DFT results

When monoclinic AgMgNiF6 (C2/c) is calculated with r²SCAN+U, the density of states effective mass for electrons is 4.0 m_0, the effective density of states for electrons at T = 300 K is 2e+20 per cm³, the spacing of the two lowest conduction bands in the spin channel of the CBM is 0.09 eV, the opposite-spin CB edge relative to the overall CB minimum is 4.07 eV, the hole mass is 3.5 m_0 and the density of states effective mass of holes is 3.3 m_0.